DFT results

clean Ga-adatom GaN(0001)-(2×2) surface, neutral Y atom on Ga's site, 1.05 nm² cell by rev-vdW-DF2//r2SCAN+rVV10 (remark: r2SCAN+rVV10 missed its lab check; includes a rearrangement of the surface) => E_seg from atomic layer 5 to a surface-layer site carrying an adatom (negative if favourable) -0.29 eV, ΔE(5 → 1, threefold site) for segregation between atomic layers (negative if favourable) -1.67 eV, ΔE_seg from the 5th to the 3rd atomic layer (negative favours segregation) -0.09 eV